{"formula": "C substituting for Si at the coincidence interface of Si-terminated NiSi2(111) with Ti-terminated TiN(111)", "case": "substituting on the most compressed Si site, one solute atom per 0.88 nm², matched at 7:12 surface cells, rotated by 10.9°, TiN strained by -2.8% and -2.8%", "xc": "DFT-r2SCAN", "remark": "not checked against measurements; an idealized interface, with no sites tried inside the TiN; the solute relaxes over 1 Å off that site", "segregation energy from a substitutional site in bulk NiSi2 (negative if bound) [eV]": -1.13}